Calculated properties

With DFT-PBEsol, we obtain for Zr-substituted anatase TiO₂ (1 Zr on Ti sites per 8 formula units) (pseudomorphic (101) layer, equibiaxial strain 0%, crystal symmetry P4̄2m) (remark: not checked against measurements) a strain energy relative to the stress-free cell of 0.0 meV per formula unit and a mean in-plane stress (positive if tensile) of 0.0 GPa.
Calculations on a rutile TiO₂ supercell (8 formula units) with 1 Ge substituting for Ti (P1 film, (101) orientation, epitaxially clamped to SnO₂) with DFT-PBEsol (remark: not checked against measurements) yield a strain energy relative to the stress-free cell of 132.0 meV per formula unit, a mean in-plane stress (positive if tensile) of 10.2 GPa, a strain imposed on the film's plane through the basal lattice constant (positive if tensile) of 4.22 % and a strain imposed on the film's plane through lattice constant c (positive if tensile) of 9.37 %.
With r2SCAN+rVV10, we obtain for a rutile TiO₂ supercell (8 formula units) with 1 Si substituting for Ti (P1 film, (110) orientation, epitaxially clamped to SnO₂) (remark: not checked against measurements; for one orientation of the dopants) a strain energy relative to the stress-free cell of 321.1 meV per formula unit, a mean in-plane stress (positive if tensile) of 13.1 GPa, a strain imposed on the film's plane through the basal lattice constant (positive if tensile) of 4.58 % and a strain imposed on the film's plane through lattice constant c (positive if tensile) of 9.58 %.
Calculations on MgO (halite structure) (pseudomorphic (111) layer, equibiaxial strain -2%, crystal symmetry R3̄m) with DFT (LDA) (remark: not checked against measurements) yield a strain energy relative to the stress-free cell of 20.0 meV per formula unit and a mean in-plane stress (positive if tensile) of -9.2 GPa.
Calculations on rutile TiO₂ with 2 Al_Ti and 1 V_O per 16-f.u. cell (most stable candidate in the search, +2% biaxially strained (110) layer with monoclinic Cm symmetry) with DFT (LDA) (remark: not checked against measurements; the rutile cell can't hold a distortion that may lower it; for one orientation of the dopants) yield a strain energy relative to the stress-free cell of 37.2 meV per formula unit and a mean in-plane stress (positive if tensile) of 9.2 GPa.
Calculations on rutile TiO₂ with 2 Al_Ti and 1 V_O per 16-f.u. cell (lowest arrangement found, (110) film strained 50% of the way to the lattice of RuO2, space group Cm) with DFT-PBEsol (remark: not checked against measurements; the rutile cell can't hold a distortion that may lower it; for one orientation of the dopants) yield a strain energy relative to the stress-free cell of 22.5 meV per formula unit, a mean in-plane stress (positive if tensile) of 3.0 GPa, a strain imposed on the film's plane through the basal lattice constant (positive if tensile) of -1.24 % and a strain imposed on the film's plane through lattice constant c (positive if tensile) of 2.74 %.
Calculations on perovskite-type CaZrO₃ ((110)-oriented film under +2% biaxial strain, Pnma phase) with DFT (LDA) (remark: not checked against measurements) yield a strain energy relative to the stress-free cell of 23.3 meV per formula unit and a mean in-plane stress (positive if tensile) of 3.3 GPa.
Calculations on rutile TiO₂ ((110) film clamped to the lattice of SnO2, space group Ima2) with DFT-PBEsol (remark: not checked against measurements) yield a strain energy relative to the stress-free cell of 284.5 meV per formula unit, a mean in-plane stress (positive if tensile) of 17.0 GPa, a strain imposed on the film's plane through the basal lattice constant (positive if tensile) of 3.83 % and a strain imposed on the film's plane through lattice constant c (positive if tensile) of 9.26 %.
With r2SCAN+rVV10, we obtain for perovskite-type KTaO₃ (pseudomorphic (001) layer, equibiaxial strain -1%, crystal symmetry P4mm) (remark: not checked against measurements) a strain energy relative to the stress-free cell of 21.5 meV per formula unit and a mean in-plane stress (positive if tensile) of -5.4 GPa.
Calculations on rutile TiO₂ ((101) epilayer at 50% of the pseudomorphic strain on IrO₂, SG P21/c) with r2SCAN+rVV10 (remark: not checked against measurements) yield a strain energy relative to the stress-free cell of 2.3 meV per formula unit, a mean in-plane stress (positive if tensile) of -1.7 GPa, a strain imposed on the film's plane through the basal lattice constant (positive if tensile) of -1.20 % and a strain imposed on the film's plane through lattice constant c (positive if tensile) of 3.56 %.
With DFT-PBEsol, we obtain for rutile TiO₂ with 2 Sc_Ti and 1 V_O per 8-f.u. cell (+2% biaxially strained (001) film, most stable arrangement identified, orthorhombic Imm2) (remark: not checked against measurements) a strain energy relative to the stress-free cell of 21.0 meV per formula unit and a mean in-plane stress (positive if tensile) of 4.9 GPa.
Calculations on perovskite-type BaSnO₃ (pseudomorphic (001) layer, equibiaxial strain 0%, crystal symmetry I4/mcm) with DFT (LDA) (remark: not checked against measurements; its symmetry isn't settled) yield a strain energy relative to the stress-free cell of 0.1 meV per formula unit and a mean in-plane stress (positive if tensile) of -0.1 GPa.
Calculations on rutile TiO2 with 2 Al for Ti and 1 O vacancy in 8 formula units (lowest arrangement found, (101) film at 0% biaxial strain, space group Cm) with DFT (LDA) (remark: not checked against measurements) yield a strain energy relative to the stress-free cell of 0.0 meV per formula unit and a mean in-plane stress (positive if tensile) of 0.0 GPa.
Calculations on rutile TiO2 with 2 Y for Ti and 1 O vacancy in 8 formula units (lowest arrangement found, (110) film clamped to the lattice of IrO2, space group Cm) with DFT-PBEsol (remark: not checked against measurements; the rutile cell is partly reconstructed; for one orientation of the dopants) yield a strain energy relative to the stress-free cell of 69.7 meV per formula unit, a mean in-plane stress (positive if tensile) of -1.7 GPa, a strain imposed on the film's plane through the basal lattice constant (positive if tensile) of -5.80 % and a strain imposed on the film's plane through lattice constant c (positive if tensile) of 1.10 %.
With r2SCAN+rVV10, we obtain for Hf-substituted anatase TiO₂ (1 Hf on Ti sites per 8 formula units) (pseudomorphic (001) layer, equibiaxial strain -2%, crystal symmetry P4̄) (remark: not checked against measurements) a strain energy relative to the stress-free cell of 26.1 meV per formula unit and a mean in-plane stress (positive if tensile) of -5.8 GPa.
With DFT-PBEsol, we obtain for perovskite-type BaTiO₃ (P4mm phase under (001) epitaxial strain to match SrVO₃) (remark: not checked against measurements) a strain energy relative to the stress-free cell of 163.4 meV per formula unit, a mean in-plane stress (positive if tensile) of -9.7 GPa and an imposed biaxial strain (positive if tensile) of -4.50 %.